DFT results

ordered W0.5Mo0.5N [P-3m1], uniaxial [1-100] strain of -1.5% by PBEsol -> volume per atom 9.8 Å³ per atom
PbGe3 [P3m1], on the lattice of SnGe3 by LDA (remark: without LO-TO splitting) -> top zone-centre optical mode 279 cm^-1
germanium monosulfide, free-standing 2D crystal by r²SCAN -> ionisation energy 5.35 eV
ordered W0.5Mo0.5SSe [P-6m2] by PBE+D3(BJ) -> volume per atom 18.5 Å³ per atom